Calculated properties

DD-PBE0 on HSE06 geometries run on 4H-SiC (P63mc), interstitial Au, 4H polytype, charge +2, spin 1/2, about Cs symmetry, nucleus: Au with 4 C at 2.04 to 2.38 Å and 1 Si at 2.31 Å, part of the defect, 2.1 Å from the atom with the most spin (remark: transition-metal guests' couplings missed their lab check; rough, as it's sensitive to the k-mesh; the orbital term is left out, and may be large) finished: A_iso(¹⁹⁷Au) = -18.6 MHz, dipolar part T of the ¹⁹⁷Au hyperfine coupling (A∥ = a_iso + 2T) = 21.4 MHz
PBEsol on HSE06 geometries run on GaAs (gallium arsenide), Au_Ga center, charge +1, spin 3/2, about C3v symmetry, nucleus: Au with 4 As at 2.51 to 2.53 Å, part of the defect and with the most spin (remark: transition-metal guests' couplings missed their lab check; the ground state is unsure; not a gapped ground state in this method; the orbital term is left out, and may be large) finished: A_iso(¹⁹⁷Au) = -17.1 MHz, dipolar part T of the ¹⁹⁷Au hyperfine coupling (A∥ = a_iso + 2T) = 1.24 MHz